{"compound": "orthorhombic ordered Hf0.5Ti0.5Si2", "space_group": "Amm2, no. 38", "system": "(010) surface, 5.4 Å film", "method": "GGA-PBEsol", "surface energy [J/m^2]": 2.3}
{"compound": "tetragonal Ir3Rh", "space_group": "I4/mmm, no. 139", "system": "(100) surface, 7.6 Å film", "method": "GGA-PBEsol", "surface energy [J/m^2]": 3.3}
{"compound": "hexagonal NiSe", "space_group": "P63/mmc", "system": "(10-10) surface, 15.8 Å film", "method": "BLYP", "surface energy [J/m^2]": 0.3}
{"compound": "K2NiF4-type Sr2VO4", "system": "(001) surface, 19.2 Å film", "method": "SevenNet-0 (machine-learned potential)", "surface energy [J/m^2]": 0.6}
{"compound": "orthorhombic TiSi", "space_group": "Cmmm, no. 65", "system": "(010) surface, 6.2 Å film", "method": "SevenNet-l3i5 (machine-learned potential)", "surface energy [J/m^2]": 1.2}
{"compound": "orthorhombic MgGeN2", "space_group": "Pna21", "system": "(100) surface, 10.9 Å film", "method": "WC", "remark": "doubtful: it includes the strain energy of another functional's geometry", "surface energy [J/m^2]": 1.9}
{"compound": "tetragonal ordered Hf0.5Ti0.5N", "space_group": "P4/mmm, no. 123", "system": "(110) surface, 8.8 Å film", "method": "PET-MAD-S 1.6 (machine-learned potential)", "surface energy [J/m^2]": 1.3}
{"compound": "monoclinic RuCoSi2", "space_group": "P2_1, no. 4", "system": "(100) surface, 13.7 Å film", "method": "PET-OMat-S (machine-learned potential)", "surface energy [J/m^2]": 2.4}
{"compound": "tetragonal MoCo", "space_group": "P4/mmm, no. 123", "system": "(101) surface, 12.8 Å film", "method": "GGA-PBEsol", "surface energy [J/m^2]": 2.9}
{"compound": "perovskite BaZrS3", "space_group": "Pnma", "system": "(100) surface, 10.6 Å film", "method": "GGA-PBEsol", "surface energy [J/m^2]": 0.6}
{"compound": "rhombohedral Hf2CH", "space_group": "R-3m, no. 166", "system": "(10-10) surface, 5.7 Å film", "method": "LDA", "remark": "doubtful: it includes the strain energy of another functional's geometry", "surface energy [J/m^2]": 3.2}
{"compound": "hexagonal MnFe3", "space_group": "P-6m2, no. 187", "system": "(11-20) surface, 3.7 Å film", "method": "MEAM (force field)", "surface energy [J/m^2]": 2.2}